Calculated properties

RPBE//r2SCAN+rVV10 gives the reaction Sn (adatom) + Ga (top layer) → Sn (top layer) + Ga (adatom) (incorporation of an adatom) on clean (110) surface of GaSb (1.58 nm² cell) (remark: not checked against measurements) an E_incorp (negative if energetically favourable) of -0.14 eV.